Calculated properties

PBEsol run on trigonal V5Ba5O14 (P-3m1, trigonal), substitutional calcium on the barium site (9-fold site), 1/5 substitution (remark: doubtful) finished: ΔE_sub = 0.59 eV
r2SCAN run on rhombohedral Al2In3P3Sb2 (R3m, rhombohedral) finished: lattice parameter along the a axis = 4.239 Å, c-axis lattice parameter = 52.19 Å, crystallographic density Dx = 4.508 g cm⁻³, average distance from each atom to its closest neighbor = 2.538 Å, smallest interatomic separation = 2.358 Å